DFT results

Task: estimate the RPBE result for isolated Au(ads) on biaxially strained Ni(111) (ε = −1.5%, compressive).
Answer: closest Ni separation at the energetically most favourable adsorption site 2.57 angstrom, perpendicular height over the clean surface's highest atom, in the most favorable site 2.12 angstrom, Bader partial charge at the energetically preferred site -0.25 e, magnitude of the adatom's Hirshfeld magnetic moment (spin only) at the lowest-energy site 0.07 μ_B and ΔE(hcp − fcc) 0.023 eV